DFT results

We ran r²SCAN on the La-vacancy pair ($\mathrm{La_{Hf}}$–$\mathrm{V_{O}}$) in monoclinic hafnium(IV) oxide (q = -1, 3-fold coordinated O site, host O–Hf bond lengths 2.04–2.14 Å) (remark: such values missed their lab check, which had only other elements; the frozen core may make Hf's shifts 10 to 20% too large) and found that its initial-state chemical shift of the hafnium 4f binding energy for one atom 2.6 Å from the centre of the defect, referenced to the perfect lattice is -0.69 eV, its initial-state chemical shift of the hafnium 4f binding energy for one atom 2.8 Å from the centre of the defect, referenced to the perfect lattice is -0.38 eV and its initial-state chemical shift of the hafnium 4f binding energy for one atom 4.0 Å from the centre of the defect, referenced to the perfect lattice is -0.29 eV.